Calculated properties

Cd₂Hg₃Zn₂Te₇ (P1), Li-on-Hg substitution (site 3 of 3), 1 of 6 replaced by DFT-PBEsol → energy of substitution -0.8 eV
PdAu₂Sn₃ (R3̄c), Ni-on-Pd substitution, 1 of 4 replaced by DFT-PBEsol → energy of substitution 0.7 eV
Nb₂TiMoC₄ (I4̄m2), Fe-on-Mo substitution, 1 of 4 replaced by r2SCAN+rVV10 → energy of substitution 1.7 eV
Heusler TaCo₂Al, Sr-on-Ta substitution, 1 of 8 replaced by mBEEF (remark: doubtful: it includes the strain energy of another functional's geometry) → energy of substitution 4.4 eV
LaTlI, Sr-on-La substitution in a sheet, 1 of 8 replaced by DFT-r2SCAN (remark: doubtful: a reported test of magnetic order or of stability may not show what is said of it) → energy of substitution 0.2 eV
CoNi₃Al₄ (C2/m), Pt-on-Co substitution, 1 of 4 replaced by DFT-PBEsol → energy of substitution -0.6 eV
L12 Ni₃Si, Cu-on-Ni substitution, 1 of 24 replaced by SOGGA (remark: doubtful: it includes the strain energy of another functional's geometry) → energy of substitution 0.4 eV
CoPtNiAl3 (P4/mmm), Ag substituting for Pt, 1 in 8 by DFT-r2SCAN → energy of substitution 1.9 eV
RbMgBi (P4/nmm), Sb substituting for Bi, 1 in 8 by DFT-r2SCAN → energy of substitution -0.3 eV
SrCa2Te3 (P-3m1), Se substituting for Te (next to 3 Ca and 3 Sr), 1 in 12 by DFT-r2SCAN → energy of substitution -0.6 eV
hexagonal Mn₃Ge, W-on-Ge substitution, 1 of 6 replaced by DFT-HSE06 (remark: doubtful: it includes the strain energy of another functional's geometry) → energy of substitution 3.0 eV
Co₃NiAs₃S₅ (R3), Cu-on-Co substitution, 1 of 6 replaced by r2SCAN+rVV10 → energy of substitution 0.8 eV
TaSn3S4Se4 (P2/m), I substituting for Se (next to 3 Sn), 1 in 8 by optB88-vdW (remark: doubtful: it includes the strain energy of another functional's geometry) → energy of substitution -0.4 eV
Ti₂Pt₂SSe₇ (P3m1), Te-on-Se substitution (site 6 of 7), 1 of 21 replaced by rVV10 → energy of substitution 0.6 eV
CrRh₂Se₄ (P1̄), Mn-on-Rh substitution, 1 of 8 replaced by DFT-PBEsol → energy of substitution 0.1 eV
Rb₂Na₂ThO₄ (C2/m), Ca-on-Na substitution, 1 of 6 replaced by mBEEF (remark: doubtful: it includes the strain energy of another functional's geometry) → energy of substitution -0.9 eV
keatite (SiO₂), Fe-on-Si substitution (site 1 of 2), 1 of 12 replaced by DFT-r2SCAN (remark: doubtful) → energy of substitution 6.4 eV
Sc₄ZrNi₂Bi (Fmmm), Sn-on-Bi substitution, 1 of 4 replaced by SevenNet-l3i5 (machine-learned potential) (remark: doubtful: it relaxed to a cell whose proportions differ from the given one's by over 8%) → energy of substitution -0.2 eV
alpha′-Ga₂S₃ (Cc), Ge-on-Ga substitution (site 2 of 2), 1 of 12 replaced by DFT (LDA) (remark: doubtful: it includes the strain energy of another functional's geometry) → energy of substitution 2.0 eV
MgAg₂SiS₄ (I4̄2m), Ga-on-Si substitution, 1 of 4 replaced by AM05 (remark: doubtful: it includes the strain energy of another functional's geometry) → energy of substitution 0.8 eV
Zn2SnGeAs4 (I-4), Si substituting for Sn, 1 in 5 by DFT-PBEsol → energy of substitution -0.1 eV
In₂Ga₄Te₃S₃, Sb-on-Te substitution (next to 3 Ga) in a sheet, 1 of 9 replaced by DFT-HSE06 (remark: doubtful: it includes the strain energy of another functional's geometry) → energy of substitution 1.7 eV
TaMo₃Ge₄Si₄ (Pm), As-on-Si substitution (next to 3 Ge, 3 Mo, 2 Si and 2 Ta), 1 of 8 replaced by DFT-PBEsol → energy of substitution 0.1 eV
Co₄Si₅ (P2₁/m), Ir-on-Co substitution (site 2 of 4), 1 of 16 replaced by DFT-PBEsol → energy of substitution -0.4 eV
WV2O6 (P42/mnm), Ir substituting for V, 1 in 8 by DFT-r2SCAN → energy of substitution 5.1 eV
zinc-blende CdS (F4̄3m), vanadium-on-Cd substitution, 1 of 16 replaced by DFT-PBEsol → energy of substitution 1.0 eV
In₅AlSb₆ (P3m1), Te-on-Sb substitution (site 4 of 6), 1 of 18 replaced by DFT-HSE06 (remark: doubtful: it includes the strain energy of another functional's geometry) → energy of substitution 0.4 eV
Al2CO (I-42d), S substituting for O, 1 in 8 by TM → energy of substitution 4.1 eV
TaGe₂ (P3₂12), Co-on-Ge substitution, 1 of 18 replaced by optB86b-vdW (remark: doubtful: it includes the strain energy of another functional's geometry) → energy of substitution 0.6 eV
Y₆Co₂Zn (Immm), Mn-on-Co substitution (9-fold site), 1 of 8 replaced by DFT-HSE06 (remark: doubtful: the cell isn't fully relaxed) → energy of substitution -2.8 eV
Pd₂Zn₃ (R3̄m), Hg-on-Zn substitution (next to 6 Pd and 8 Zn), 1 of 21 replaced by DFT-PBEsol → energy of substitution 0.9 eV
BaAg2SiSe2Te2 (Fmm2), Cl substituting for Se, 1 in 8 by DFT-PBEsol (remark: doubtful) → energy of substitution 0.0 eV